Q: What does PBE+U give for iron(II) molybdate [I4_1md, no. 109]?
A: The density is 5.32 g/cm³.
When FeMoO4 (β (MnMoO4 type, monoclinic), C2/m) is measured, the density is 4.368 g/cm³ (X-ray density).

Task: estimate the r²SCAN+U result for RbCuFeF7 [Cm, no. 8].
Answer: density 4.04 g/cm³ and E_hull (compound itself excluded from the hull) -1 meV per atom

Task: estimate the r2SCAN meta-GGA result for KNaOs2O6 [Imma].
Answer: density 6.61 g/cm³, energy of cohesion 4.91 eV atom⁻¹ and Fermi-level density of states 0.107 per eV per atom

Q: What does r2SCAN meta-GGA give for K3YV2O8 [P-3m1, no. 164]?
A: The density is 3.17 g/cm³, the E_hull (compound itself excluded from the hull) is 6 meV per atom and the energy of cohesion is 5.57 eV atom⁻¹.

Q: What does r²SCAN+rVV10 give for indium(III) bromide [P2_1/c, no. 14]?
A: The density is 4.39 g/cm³ and the energy of cohesion is 2.68 eV atom⁻¹.
Experimentally, InBr3 (C2/m) has a density of 4.74 g/cm³ (298 K) and a cohesive energy of 2.59 eV per atom (heats of formation).

Q: What does r²SCAN+rVV10 give for Li5CaEuBi3 [I4mm, no. 107]?
A: The density is 6.03 g/cm³, the E_hull (compound itself excluded from the hull) is 15 meV per atom and the energy of cohesion is 2.85 eV atom⁻¹.

Q: What does r²SCAN+U give for RbCrF4 [P4/mmm]?
A: The density is 3.77 g/cm³ and the E_hull (compound itself excluded from the hull) is 17 meV per atom.

Q: What does r²SCAN+rVV10 give for ThGeF8 [Pm, no. 6]?
A: The density is 5.18 g/cm³, the E_hull (compound itself excluded from the hull) is 20 meV per atom and the energy of cohesion is 5.24 eV atom⁻¹.

Task: estimate the r2SCAN meta-GGA result for RbLi2As [Pmmn, no. 59].
Answer: density 2.89 g/cm³, E_hull (compound itself excluded from the hull) -14 meV per atom and energy of cohesion 2.40 eV atom⁻¹

Q: What does DFT (PBE) give for LiMnBi [P4/nmm, no. 129]?
A: The density is 7.09 g/cm³, the E_hull (compound itself excluded from the hull) is 135 meV per atom and the energy of cohesion is 2.80 eV atom⁻¹.

Q: What does DFT (PBE) give for cubic perovskite RbUO3?
A: The density is 7.44 g/cm³, the E_hull (compound itself excluded from the hull) is -46 meV per atom and the energy of cohesion is 6.15 eV atom⁻¹.

Task: estimate the r2SCAN meta-GGA result for LiMg2AlF8 [P312, no. 149].
Answer: density 3.24 g/cm³, E_hull (compound itself excluded from the hull) 19 meV per atom and energy of cohesion 5.04 eV atom⁻¹